Computed values

With PET-OMAD-S (machine-learned potential), we obtain for ordered Mo0.5W0.5N (P-6m2, No. 187) (P-6m2 ordering, 6% unlike pairs) an energy relative to the P-6m2 ordering with 12% unlike pairs of 2.207 meV atom⁻¹.